r2SCAN run on Zn4CuY5 (space group P4/mmm) finished: occupation n_4d per Y atom = 2.5, centre of gravity of the occupied Y 4d states with respect to the Fermi energy = -1.80 eV, occupation n_3d per Cu atom = 9.7, centre of gravity of the occupied Cu 3d states with respect to the Fermi energy = -3.14 eV, occupation n_3d per Zn atom = 9.9, centre of gravity of the occupied Zn 3d states with respect to the Fermi energy = -7.21 eV
r²SCAN+rVV10 run on CsGeTaS5 (space group P-1) finished: occupation n_3p per S atom = 4.6, occupied S 3p band center relative to the valence band maximum = -2.04 eV
r²SCAN+rVV10 run on InCaCsCl6 (space group P312) finished: occupation n_5p per Cs atom = 6.0, occupied Cs 5p band center relative to the valence band maximum = -5.48 eV, occupation n_5s per In atom = 0.8, occupied In 5s band center relative to the valence band maximum = -5.48 eV, occupation n_5p per In atom = 1.4, occupation n_3p per Cl atom = 5.6
r²SCAN+U run on MoNbCrO6 (space group C2/c) finished: occupation n_3d per Cr atom = 4.1, occupied Cr 3d band center relative to the valence band maximum = -2.99 eV, occupation n_4d per Nb atom = 2.5, occupied Nb 4d band center relative to the valence band maximum = -5.36 eV, occupation n_4d per Mo atom = 3.7, occupied Mo 4d band center relative to the valence band maximum = -3.96 eV
r2SCAN run on AlAuNi2 (space group P4/mmm) finished: occupation n_3d per Ni atom = 9.0, centre of gravity of the occupied Ni 3d states with respect to the Fermi energy = -1.73 eV, occupation n_5d per Au atom = 9.7, centre of gravity of the occupied Au 5d states with respect to the Fermi energy = -4.76 eV, occupation n_3p per Al atom = 2.5, centre of gravity of the occupied Al 3p states with respect to the Fermi energy = -4.41 eV
r2SCAN run on PdAuGe2 (space group P-3m1) finished: occupation n_4d per Pd atom = 9.2, centre of gravity of the occupied Pd 4d states with respect to the Fermi energy = -3.77 eV, occupation n_5d per Au atom = 9.5, centre of gravity of the occupied Au 5d states with respect to the Fermi energy = -5.35 eV, occupation n_4s per Ge atom = 1.6, centre of gravity of the occupied Ge 4s states with respect to the Fermi energy = -8.59 eV
r²SCAN+U run on ludwigite-type Ni2AlO5B finished: occupation n_2p per O atom = 5.1, occupied O 2p band center relative to the valence band maximum = -3.82 eV
r²SCAN+U run on PuLiFr2Br6 (space group Fm-3m) finished: occupation n_6d per Pu atom = 2.0, occupation n_5f per Pu atom = 5.3, occupied Pu 5f band center relative to the valence band maximum = -0.55 eV, occupation n_4p per Br atom = 5.5, occupied Br 4p band center relative to the valence band maximum = -1.93 eV